Simulation summary

crystal & space group & functional & calculated band gap [eV] & experiment \\
\hline
Bi2GeO5 & Cmc21, No. 36 & DD-r2SCANH with spin-orbit coupling & 4.15 & Bi2GeO5 (orthorhombic, Cmc21): optical gap = 3.35 eV (powder, nanostructure, from absorption edge near 370 nm, nanosheet microflowers, UV-vis diffuse reflectance) \\
Y2BeO4 & Pnma & hybrid DFT (HSE06) & 5.79 & - \\